## PdZnAl3 (Cmce)
DFT (r2SCAN) results
resistivity times mean free path along worst axis: 19.5 ×10⁻¹⁶ Ω m²

## ZnPt2Sr (R-3m, no. 166)
DFT (r2SCAN) results
resistivity times mean free path along worst axis: 25.6 ×10⁻¹⁶ Ω m²

## AlCrV6 (Amm2, no. 38)
DFT (r2SCAN) results
resistivity times mean free path along worst axis: 18.0 ×10⁻¹⁶ Ω m²

## InSr4P (P4/mmm, no. 123)
DFT (r2SCAN) results
resistivity times mean free path along worst axis: 61.4 ×10⁻¹⁶ Ω m²
spin polarisation of current: 96 %

## Pt2LaSr (P4/mmm, no. 123)
DFT (r2SCAN) results
resistivity times mean free path along worst axis: 16.9 ×10⁻¹⁶ Ω m²

## thorium diantimonide (P4/nmm, no. 129)
r2SCAN+rVV10 results
resistivity times mean free path along worst axis: 44.6 ×10⁻¹⁶ Ω m²

## TiFeGe (Pnma)
DFT (r2SCAN) results
resistivity times mean free path along worst axis: 48.0 ×10⁻¹⁶ Ω m²
spin polarisation of current: -26 %

## Al3Ti2Hf4N3 (C2/c, no. 15)
DFT (r2SCAN) results
resistivity times mean free path along worst axis: 25.7 ×10⁻¹⁶ Ω m²

## ordered Na0.5Li0.5SnS2 (Fmm2, no. 42)
DFT (r2SCAN) results
resistivity times mean free path along worst axis: 111 ×10⁻¹⁶ Ω m²

## Al3ZnMg2 (Cm, no. 8)
DFT (r2SCAN) results
resistivity times mean free path along worst axis: 20.3 ×10⁻¹⁶ Ω m²

## RhIrAl4 (C2/m)
DFT (r2SCAN) results
resistivity times mean free path along worst axis: 46.7 ×10⁻¹⁶ Ω m²

## IrMgSc2 (P4/mmm, no. 123)
DFT (r2SCAN) results
resistivity times mean free path along worst axis: 22.7 ×10⁻¹⁶ Ω m²